Simulation summary

## tetragonal In₂ZnZr₃(001) (P4/mmm), In-terminated, with Zr and In beneath
r2SCAN results
work function: 4.10 eV

## β-tantalum metal(110) (P4̄2₁m), terminated by 2 Ta, with 2 Ta and 4 Ta beneath
r2SCAN results
work function: 4.20 eV
measured: Ta (bcc, Im-3m): work function 4.82 eV (single crystal, (110) face)

## TaRuP (Pnma), (100) surface, ending in P over Ru
r2SCAN results
work function: 4.83 eV

## B1 neodymium phosphide(111), terminated by half a plane of Nd, with P beneath
r2SCAN results
work function: 1.73 eV

## Nd2CuO4-type La₂O₄Pd(101), O-terminated, with La beneath
r2SCAN results
work function: 4.18 eV

## tetragonal NdNi₂Sn₂(001) (P4/nmm), Ni-terminated, with 2 Sn beneath
r2SCAN results
work function: 4.43 eV

## hexagonal Al₉BaFe₂(112̄0) (P6/mmm), terminated by half a plane of Al, with 2 Al and BaFe₂Al₃ beneath
r2SCAN results
work function: 3.90 eV

## orthorhombic B₂FeMn(100) (Amm2), MnB-terminated, with FeB beneath
r2SCAN results
work function: 4.56 eV

## tetragonal Ba₄CaMg(001) (P4/mmm), Ba-terminated, with Ca beneath
r2SCAN results
work function: 2.29 eV

## Zr2TiInN (P4/mmm), (110) surface, ending in half a plane of Zr over TiInN
r2SCAN results
work function: 2.96 eV

## cubic chromium metal(110) (Im3̄m), Cr-terminated, with Cr beneath
r2SCAN results
work function: 4.66 eV
measured: Cr (Im-3m): work function 4.6 eV (average value)

## SrCaSnN (Cmcm), (010) surface, ending in Sr over N
r2SCAN results
work function: 2.81 eV